As2PS6 (space group P-31m) by LDA (remark: doubtful: it includes the strain energy of another functional's geometry) → energy of mixing from AsS2 and PS2 in the P-3m1 structure -24.93 meV/atom
Ti4Nb4Ir (space group I4/mmm) by SevenNet-l3i5 (machine-learned potential) → bulk modulus 167 GPa